{"compound": "FeSb₂", "space_group": "Pnnm", "system": "(001) surface plane, slab thickness = 6.2 Å", "method": "DFT (PBEsol)", "remark": "doubtful", "surface energy σ [J/m²]": 1.3}
{"compound": "RuCuAl₄", "space_group": "P4/mmm", "method": "TPSS", "theoretical band-gap energy [eV]": 0.0}
{"compound": "NbWGe2Si2", "system": "(100) film, about 12 Å thick (on the ordered crystal's own axes)", "method": "r2SCAN meta-GGA", "theoretical band-gap energy [eV]": 0.0}
{"compound": "Zn₃CdSSeTe₂", "space_group": "Pmm2", "method": "Stillinger-Weber (force field)", "modulus of rigidity (Hill average) [GPa]": 30.14, "isotropic Young's modulus in the Voigt–Reuss–Hill (VRH) scheme [GPa]": 78.84, "ω_max(Γ) of the simulation cell [1/cm]": 408.6, "mixing enthalpy with respect to Pmm2 Cd₄SSeTe₂ and Pmm2 Zn₄SSeTe₂ [meV/atom]": 10.75, "VRH Poisson's ratio": 0.308, "longitudinal sound velocity vl (polycrystalline) [km s⁻¹]": 4.494}